First-principles data

* MnCoAl2 (P4/mmm), (102) surface: r²SCAN work function 4.7 eV
* ordered Ba0.75Sr0.25I2 (Pm): HSE06 theoretical least direct gap 4.27 eV
* Te2SeO7 (Pmn21), (010) face: r²SCAN ionization potential 8.4 eV
* La2NiGa (P21/m): r2SCAN+rVV10 magnetic moment 0.0 μB/atom
* Li2ZrTeO6 (R3): HSE06 theoretical band gap 5.0 eV [measured: band gap 4.06 eV]
* ZnGaPS (R3m): r²SCAN bulk modulus 82 GPa
* LiAgO (I4/mmm): AFQMC on the volume (with the RPA's size correction) bulk modulus by AFQMC 69.4 GPa, volume by AFQMC 13.38 Å³ per atom, correction by AFQMC to the volume 1.5 %
* In2SnS (I-42d): HSE06 theoretical least direct gap 0.21 eV, density 5.08 g/cm³, energy above competing phases 83 meV/atom